Calculated properties

Ru3Ga4 in C2/m; PET-MAD-S 1.6 (machine-learned potential); shear modulus (Hill average): 34.71 GPa; Young's modulus (Hill average): 94.88 GPa